Simulation summary

At the HSE06-D3(BJ)//r2SCAN+rVV10 level, the etch step (*N)3Si(NH2) + HF(g) + HF(g) → (*N)3SiF + HF(g) + NH3(g) (HF replacing NH2, with a second HF as the proton's relay) on amorphous Si3N4 with 4.3 NH2 and 4.3 NH per nm² (initial d(Si–N) = 1.73, 1.73, 1.79, 1.79 Å at one Si site, 1.16 nm² supercell) (remark: r2SCAN+rVV10 missed its lab check on barriers; a higher saddle may lie on the way; its edge-sharing tetrahedra may be unusually reactive; one patch of a glass that a learned potential made; one site of one small amorphous model; the saddle covers only a later part of the step; the saddle covers only part of the step; the surface is metastable, as it has a lower form) shows a reverse activation barrier relative to the adsorbed products of 0.97 eV. According to ωB97M-V//r2SCAN+rVV10, the ligand transfer O* + SiF4 → O-SiF3* + F*, which hands F to a top Hf atom (originally bonded to 6 O) on bare m-HfO2(-111) surface (cell area 1.31 nm²) (remark: not checked against measurements; a higher saddle may lie on the way; the saddle covers only a later part of the step; the saddle covers only part of the step) has a barrier height for the reverse reaction of 0.08 eV. According to r2SCAN+rVV10, the etch step Cl2(g) → Cl (on a further Si) + Cl (on a further Si), with the surface's Si-Si and Si-Si parted, and Si-F formed (the first reaction of Cl2 near the Si-Si back bond of (*Si)SiF3; once the site has reacted with 2 F2) on slab of Si(111) whose top-layer atoms are each capped with one F (in-plane cell area of 1.15 nm²) (remark: this method missed its lab check on barriers; a ligand bridges two atoms, which the equation doesn't show; an adsorbed atom starts beneath the surface; another bond may react more easily) has a backward barrier of 1.46 eV. At the rev-vdW-DF2//r2SCAN+rVV10 level, the etch step (*O)SiF3 + SF4(g) → *OSF3 + SiF4(g) (SF4 breaking the last Si-O back bond; once the site has reacted with 2 HF) on OH-terminated amorphous SiO2 (4.1 OH nm⁻²) (Si site with initial Si-F bond lengths of 1.56, 1.57 and 1.57 Å and Si-O of 1.60 Å, cleavage of the 1.60 Å bond, 1.45 nm² surface cell) (remark: r2SCAN+rVV10 missed its lab check on barriers; one patch of a glass that a learned potential made; one site of one small amorphous model; the surface is metastable, as it has a lower form) shows an Ea,rev (from adsorbed products) of 0.23 eV. According to r²SCAN, the oxygen vacancy near the interface between nitrided SiO2 and the polar faces of 4H-SiC (0.6 Å into the amorphous SiO2 from interface 2, the C face, (000-1), of 4H-SiC against nitrided SiO2, total charge 0, reaction: Si-C + H2O → Si-OH + H-C) (remark: one path at one site in one model; an end point may not be fully relaxed; may include a change elsewhere in the stack; not checked against measurements) has a backward barrier of 1.99 eV.